## Ni(PF$_3$)$_3$ on Si-terminated NiSi$_2$(111)
r²SCAN+rVV10//rev-vdW-DF2 results
remark: the same calculation in rev-vdW-DF2 missed its lab check
E$_f$ (vs. Ni(s), HF(g), PH$_3$(g), H$_2$(g)): -7.07 eV

## Si$_{0.5}$Ge$_{0.5}$(100)-(2×1) with one Cl per dimer atom, after F substitution of 3.3 Cl per nm², removal of one surface atom as SiF(g), surface unit cell of 1.23 nm²
r²SCAN+rVV10 results
remark: not checked against measurements; an upper bound; one random arrangement of the alloy
minimum removal energy over the sites sampled, any ligands coming from the surface: 5.37 eV

## an isolated pair of neutral Li and Au atoms, lowest electronic state found, relative to the separate atoms
scalar-relativistic CCSD(T) results
remark: not checked against measurements
interaction energy ΔE$_{int}$ at 0.4 Å: 744.1 eV
interaction energy ΔE$_{int}$ at 0.45 Å: 533.3 eV
interaction energy ΔE$_{int}$ at 0.5 Å: 390.1 eV
interaction energy ΔE$_{int}$ at 0.6 Å: 220.7 eV
interaction energy ΔE$_{int}$ at 0.7 Å: 131.8 eV
interaction energy ΔE$_{int}$ at 0.8 Å: 81.17 eV

## low-density amorphous InGaZnO$_4$ (5.53 g/cm³), Ga atom (with a share of the trapped electrons; neighbours O at 1.87, 1.92 and 1.93 Å; nearest metal Zn at 2.34 Å; 3.14 Å from the defect) at interstitial H (charge -1; as a hydroxyl; nearest metals In at 2.5 Å, Ga at 2.6 Å, In at 2.8 Å, In at 2.8 Å and Zn at 2.9 Å)
DFT-r2SCAN results
remark: a learned potential made the glass; it may ionize in a larger cell; metals trap two of the electrons, and in HSE06 such forms are almost never as stable as charge +1
change in s-orbital occupation in the atomic sphere relative to the same atom in the defect-free structure: 0.12

## an O vacancy with added H near the interface of amorphous Al2O3 on amorphous InGaZn4O7, 1.0 Å into the amorphous InGaZn4O7 from interface 1
DFT-r2SCAN results
remark: one site in one model; a lower structure may be missing; the passivant doesn't stay bonded at the defect; includes a wider rearrangement of the stack; its depth differs with its charge; not checked against measurements
dissociation energy for release of a free H atom, E$_F$ = E$_{VBM}$ of a-InGaZn$_4$O$_7$: 3.82 eV
energy required to remove the H atom to a free atom, with the Fermi level at midgap of amorphous InGaZn$_4$O$_7$: 3.16 eV
detachment energy of hydrogen as a free atom when the Fermi level lies at the conduction band edge of amorphous InGaZn$_4$O$_7$: 2.50 eV

## NiAl [Pm-3m], Rh migration by the vacancy mechanism, on Ni's site, paired with a vacancy of Ni, rich limits set by the pure elements or spontaneous vacancies, ignoring other compounds
RPBE on r²SCAN geometries results
remark: the same calculation in r2SCAN missed its lab check; diffusion in real samples may be far faster
Q with thermal equilibrium vacancies (Ni-rich limit): 3.82 eV
Q with thermal equilibrium vacancies (Al-rich limit): 2.78 eV

## reaction Al(N(CH3)2)3* → Al(N(CH3)2)2* + N(CH3)2* on Al-terminated RuAl(100)
r²SCAN+rVV10//rev-vdW-DF2 results
remark: this method puts whole depositions too far uphill
reaction energy for separately adsorbed reactants and products: 0.52 eV

## Mo [Im-3m], free-standing 2.37 nm thick (100) film, 15 atomic layers, 300 K, current along [011]
RPBE on rescaled r²SCAN geometries results
remark: not checked against measurements
ballistic conductance per unit width for a Fermi level shift of -0.2 eV: 24.6 G₀/nm
ballistic conductance per unit width for a Fermi level shift of -0.1 eV: 23.4 G₀/nm
ballistic conductance per unit width for a Fermi level shift of +0.1 eV: 25.5 G₀/nm
ballistic conductance per unit width for a Fermi level shift of +0.2 eV: 28.2 G₀/nm

## tetragonal (P42/nmc) ZrO2 with La on 12.5% of the cation sites, Ge on 6.25% of the cation sites and compensating vacancies on 3.12% of the O sites, stress-free, one quasi-random Zr26La4Ge2O62 cell
DFT-PBEsol results
remark: the same calculation in r2SCAN+rVV10 missed its lab check; the polar phase is strongly distorted; a more distorted form of the stress-free polar phase is lower; the tetragonal cell is distorted, and is tetragonal only on average
relative energy with respect to the ferroelectric Pca2_1 phase: -57.2 meV per formula unit

## SiO$_2$(101) surface (α-cristobalite) bearing 4.9 OH/nm² as single silanols, reaction O-Ta(NMe2)4* + H2O → O-Ta(NMe2)3(OH)* + HNMe2 (co-reactant's ligand exchange; following O-H* + Ta(NMe2)5 → O-Ta(NMe2)4* + HNMe2; the grafted Ta is bonded to one O of the surface), surface cell area 1.63 nm²
ωB97M-V//r²SCAN+rVV10 results
remark: not checked against measurements
ΔE$_{ads}$ before reaction (negative if bound): -0.65 eV
reaction energy after desorption of the gaseous product, relative to the separated reactants: -0.40 eV
ΔE$_{rxn}$ from the separated reactants to the separated products, at the most favourable site found: -0.60 eV
reaction energy to the adsorbed product state, referenced to the separated reactants, before desorption: -1.45 eV
energy cost of desorbing the gaseous product from the surface: 1.05 eV

## Zr on S's site in free-standing monolayer 1T-ZrS2
r²SCAN+rVV10 results
remark: a carrier spreads over the cell; the same atoms are lower as another defect; such values missed their lab check
(+/0) thermodynamic transition level above the valence band edge: 1.28 eV
(+/0) thermodynamic transition level below the conduction band edge: 0.25 eV
vacuum-referenced (+1/0) charge transition level: -5.52 eV
(0/−) thermodynamic transition level above the valence band edge: 1.69 eV
(0/−) thermodynamic transition level below the conduction band edge: -0.16 eV
vacuum-referenced (0/-1) charge transition level: -5.11 eV

## glassy In$_2$O$_3$, In atom (bonded to 4 O and 1 H; to 4 O without the defect; 1.99 Å from the defect) at interstitial H (charge -1; as H on metal; nearest metals In at 1.8 Å, In at 2.0 Å, In at 2.8 Å, In at 3.2 Å and In at 3.3 Å)
LAK on r²SCAN geometries results
remark: such values missed their lab check, which had only other elements; a learned potential made the glass; usually not the lowest form at this charge
QCC C_Q for In-115: 167 MHz

## solid Ni(C4H7N2O2)2 (C4H7N2O2 has SMILES CC(=N[O-])C(C)=NO), molecular crystal, space group C2/c
r²SCAN+rVV10//rev-vdW-DF2 results
remark: the same calculation in rev-vdW-DF2 missed its lab check on differences between like compounds; the crystal has an imaginary mode
static-lattice sublimation energy: 169.1 kJ mol⁻¹
enthalpy change on sublimation at 298 K: 163.0 kJ mol⁻¹

## amorphous phase of In-Ga-Zn-O with 1:3:2 cation stoichiometry, Zn atom (bonded to 4 O at 1.90 to 2.04 Å), pristine, quenched model 5
DFT-r2SCAN results
remark: such values missed their lab check; a learned potential made the glass; the sign means little, as η is near 1
electric quadrupole interaction constant C_Q(⁶⁷Zn): 20.6 MHz
asymmetry η$_Q$ of the quadrupole coupling tensor: 0.97

## CCCC on Si-terminated TaSi$_2$(10$\bar{1}$2)
optB88-vdW//rev-vdW-DF2 results
remark: the same calculation in rev-vdW-DF2 missed its lab check
formation energy with CH$_4$(g) and H$_2$(g) as reference states: 5.57 eV

## B20 CoSi [P213], Zn on Co's site
DFT-r2SCAN results
remark: not checked against measurements
V$_{rel}$: 5.5 Å³
biaxial strain coefficient of the formation energy, (001) plane, tensile strain positive: -105 meV/%
∂E$_{form}$/∂ε for [100] uniaxial loading with free lateral relaxation, tensile strain positive: -38 meV/%